Calculated properties

When a C atom (in a molecule with no bond to the surface; bonded to 3 H and C; one of 2 alike) of intact adsorbed HNEt2 on α-cristobalite SiO2(101) with 4.9 single silanols per nm² (coverage 0.61 per nm²) is calculated with PBEsol ΔSCF on r²SCAN+rVV10 geometries (remark: its lab check passed, but had no case like this; at best metastable, as a reacted form is lower), the C 1s BE (vs. E_vac of the adsorbate-free surface, one-point calibration to experiment) is 290.48 eV.
We ran PBEsol ΔSCF on r²SCAN+rVV10 geometries on a C atom (bonded to 3 H and Si; one of 5 alike) of intact adsorbed SiMe3(NHSiMe3) on fluorinated monoclinic HfO2(001), with 7.6 bridging F per nm² (coverage 0.95 per nm²) (remark: its lab check passed, but had no case like this; one of several forms of this termination; the surface is metastable, as it has a lower form) and found that its C 1s BE (vs. E_vac of the adsorbate-free surface, one-point calibration to experiment) is 289.72 eV.